Simulation summary

Calculations on SiHCl3 adsorbed on Ru/Si-terminated CsCl-type RuSi(110) with optB88-vdW//rev-vdW-DF2 (remark: the same calculation in rev-vdW-DF2 missed its lab check on binding energies; some starts fell apart, so it may be short-lived) yield a harmonic ΔG_ads at 200 °C, 10 Pa of 0.77 eV, a harmonic ΔG_ads at 300 °C, 10 Pa of 1.01 eV and a harmonic ΔG_ads at 400 °C, 10 Pa of 1.24 eV. With DFT-r2SCAN, we obtain for B on the Si site neighboring an interstitial Na atom (B_Si–Na_i) in α-quartz SiO2 (space group P3221, No. 154) (charge +1, C1 symmetry, local vibrational mode: the 3rd highest of 4, in a phonon gap) a mode kinetic energy fraction on O at 1.35 Å from the defect's B of 0.29, a fraction of the mode's kinetic energy on a nearby Si atom (larger contribution of 2 such atoms) of 0.20, a mode kinetic energy fraction on O at 1.39 Å from the defect's B of 0.16, a mode kinetic energy fraction on the smaller contributor of 2 nearby Si atoms of 0.14 and a fraction of the mode's kinetic energy localized on the defect's B atom of 0.12. Calculations on atomic O on C-precovered Ru(0001) (3.9 C/nm²) (supercell area of 1.02 nm²) with optB88-vdW//rev-vdW-DF2 (remark: the same calculation in rev-vdW-DF2 missed its lab check on clean surfaces; the layer rearranges into a higher form than its reference, and a lower one may exist; the search may have missed a lower arrangement of the layer) yield a formation energy ΔE_f with respect to gaseous H2O and H2 of 0.04 eV and a ΔE_ads relative to the clean surface (positive = weaker adsorption) of 0.73 eV. With rev-vdW-DF2, we obtain for adsorbed SiOCH(CH2N(CH3)2)(CH3) on the Ni/Si-terminated (111) surface of NiSi a d_O–Si of the adsorbed species of 1.68 Å.